Calculated properties

According to r2SCAN+rVV10, the HF/monoclinic ZrO2(-111) adsorption system, bare surface (non-dissociative adsorption, θ = 0.75 nm⁻²) (remark: at best metastable, as a reacted form is lower in r2SCAN+rVV10) has a shortest F-Zr bond length between adsorbate and surface of 2.45 Å, a F-H(ads)···O hydrogen bond length (shortest, H···O) of 1.52 Å and a largest change in F-H bond length on adsorption of 0.069 Å.